DFT results

At the r2SCAN+D4 level, Li3AsO4 in Pmn21 shows a hole effective mass (harmonic mean over directions) of 3.040 m_e.
According to r2SCAN+rVV10, SnSi2Ge3 in No. 9 has a hole effective mass (harmonic mean over directions) of 0.127 m_e.